First-principles data

Calculations on LaLuF6 in C2 with DFT-r2SCAN yield a theoretical density of 7.19 g/cm3, an energy relative to competing phases of 46 meV per atom and a cohesion energy of 6.10 eV atom⁻¹.

Calculations on U2O2Te in I4/mmm, tetragonal with r²SCAN+rVV10 yield a theoretical density of 10.50 g/cm3, an energy relative to competing phases of -65 meV per atom and a cohesion energy of 6.72 eV atom⁻¹.

With DFT-r2SCAN, we obtain for HoRhIn in P-62m, hexagonal a theoretical density of 10.19 g/cm3, an energy relative to competing phases of 7 meV per atom and a DOS at EF of 0.52 per eV per atom.

With DFT-r2SCAN, we obtain for spinel Cu2GeO4 a theoretical density of 5.79 g/cm3, an energy relative to competing phases of 42 meV per atom and a cohesion energy of 4.47 eV atom⁻¹.

With DFT-PBE, we obtain for Sn2Se3 in Cmcm, orthorhombic a theoretical density of 5.67 g/cm3 and a cohesion energy of 3.17 eV atom⁻¹.

Calculations on Na3FeO4 in Pmn21, orthorhombic with r²SCAN+U yield a theoretical density of 2.74 g/cm3.

Calculations on MgB2C2 in Pnnm, orthorhombic with DFT-r2SCAN yield a theoretical density of 2.53 g/cm3, an energy relative to competing phases of -113 meV per atom and a cohesion energy of 6.09 eV atom⁻¹.

With DFT-r2SCAN, we obtain for MgOsSn4 in I4/mcm, tetragonal a theoretical density of 8.83 g/cm3, a cohesion energy of 3.89 eV atom⁻¹ and a DOS at EF of 0.113 per eV per atom.